Simulation summary

LDA run on tungsten chromium silicide (W2Cr3Si) in Amm2, No. 38 finished: density of states within about 0.2 eV of the Fermi level = 0.694 states/eV per atom
SCAN+rVV10 run on AlRh2NiC in P4/mmm finished: density of states within about 0.2 eV of the Fermi level = 0.583 states/eV per atom
r2SCAN+SOC run on Hf4CN2 in I4/mmm, No. 139 finished: density of states within about 0.2 eV of the Fermi level = 0.446 states/eV per atom
rMS-RPBEl run on NiAs-type TiAs in P63/mmc, No. 194, +1.5% shear, axes [11-20] and [1-100] finished: density of states within about 0.2 eV of the Fermi level = 0.759 states/eV per atom, mean Fermi velocity = 3.162 10⁵ m/s, energy relative to the unstrained cell = 0.662 meV/atom, shear stress = 0.787 GPa
TM run on intermetallic Sc3FeRh2 in P4/mmm, No. 123 finished: density of states within about 0.2 eV of the Fermi level = 0.715 states/eV per atom, largest spin moment on one atom = 0.001 μB
r²SCAN run on intermetallic TaNbPt2 in C2/m, No. 12, (001) plane strained biaxially by +2.4%, remaining dimensions unchanged finished: density of states within about 0.2 eV of the Fermi level = 0.837 states/eV per atom, energy relative to the unstrained cell = 32.85 meV/atom, mean in-plane stress, positive in tension = 12.61 GPa
optPBE-vdW run on intermetallic Ta8Cu in I4/mmm, No. 139 finished: density of states within about 0.2 eV of the Fermi level = 0.974 states/eV per atom
HISS run on PtNiGeSi in Pmc21, No. 26 finished: density of states within about 0.2 eV of the Fermi level = 0.158 states/eV per atom
PBEsol run on intermetallic Hf4IrAu in P4/mmm, No. 123 finished: density of states within about 0.2 eV of the Fermi level = 0.504 states/eV per atom, shear modulus (Hill average) = 60.08 GPa, Young's modulus (Hill average) = 160.1 GPa, elastic constant C11 = 217.7 GPa, elastic constant C12 = 134.6 GPa, elastic constant C13 = 134.2 GPa
r²SCAN run on PdIn in P63/mmc finished: density of states within about 0.2 eV of the Fermi level = 0.351 states/eV per atom
r2SCAN+SOC run on intermetallic ZnAl2SnBi4 in I-42m, No. 121 finished: density of states within about 0.2 eV of the Fermi level = 0.063 states/eV per atom
HSE12s run on Heusler MnCo2Sn finished: density of states within about 0.2 eV of the Fermi level = 0.260 states/eV per atom, spin polarisation near the Fermi level = -37.39 %, largest spin moment on one atom = 4.387 μB; vs experiment: ordered moment = 3.6 μB (L2_1, for Mn)
OFR2 run on intermetallic ScPdAg in P63/mmc, No. 194 finished: density of states within about 0.2 eV of the Fermi level = 0.642 states/eV per atom
HSEsol run on intermetallic MgHfPd in P4/nmm, No. 129 finished: density of states within about 0.2 eV of the Fermi level = 0.453 states/eV per atom
MS-B86bl run on Ta3CrMo2 in P4/mmm, on the lattice of Ta3WMo2 finished: density of states within about 0.2 eV of the Fermi level = 0.854 states/eV per atom
PBEsol run on intermetallic BaAuZn2Ga in Imm2, No. 44, under 2 GPa finished: density of states within about 0.2 eV of the Fermi level = 0.529 states/eV per atom
PBEsol run on TiAgZnAl in F-43m finished: density of states within about 0.2 eV of the Fermi level = 0.781 states/eV per atom, mean Fermi velocity = 2.487 10⁵ m/s, shear modulus (Hill average) = 30.48 GPa, Young's modulus (Hill average) = 84.36 GPa, elastic constant C11 = 133.2 GPa, elastic constant C12 = 115.1 GPa
r²SCAN run on CaScTaIr2 in I-4m2 finished: density of states within about 0.2 eV of the Fermi level = 0.683 states/eV per atom, Drude plasma energy (mean over directions) = 2.821 eV, Drude plasma energy (in the basal plane) = 2.630 eV, Drude plasma energy (along c) = 3.170 eV, resistivity times mean free path, ρλ (mean over directions) = 22.13 10⁻¹⁶ Ω m², resistivity times mean free path, ρλ (in the basal plane) = 25.10 10⁻¹⁶ Ω m²
BLYP run on PdAuNiSn2 in P3m1, +1% biaxial strain in the (10-10) plane, other dimensions held finished: density of states within about 0.2 eV of the Fermi level = 0.407 states/eV per atom
HSE06 run on intermetallic Zr2PdAl3 in R-3m, No. 166 finished: density of states within about 0.2 eV of the Fermi level = 0.591 states/eV per atom, shear modulus (Hill average) = 84.34 GPa, Young's modulus (Hill average) = 209.2 GPa, elastic constant C11 = 247.9 GPa, elastic constant C12 = 60.58 GPa, elastic constant C13 = 82.99 GPa
HSE06 run on strontium zinc magnesium silicide (Sr3ZnMg3Si2) in P-62m, No. 189 finished: density of states within about 0.2 eV of the Fermi level = 0.589 states/eV per atom
LAK run on intermetallic CrZnAl2 in I-4m2, No. 119 (remark: doubtful: a missing or small moment may come from starting with too little spin, or none) finished: density of states within about 0.2 eV of the Fermi level = 0.215 states/eV per atom, mean Fermi velocity = 1.519 10⁵ m/s
HSE06 run on InCu2Bi in Pm, at 8 GPa finished: density of states within about 0.2 eV of the Fermi level = 0.290 states/eV per atom, mean Fermi velocity = 11.50 10⁵ m/s
r²SCAN run on yttrium indium sulfide (YIn2S3) in P-3m1, No. 164, with the lattice vectors of YSc2S3 finished: density of states within about 0.2 eV of the Fermi level = 0.495 states/eV per atom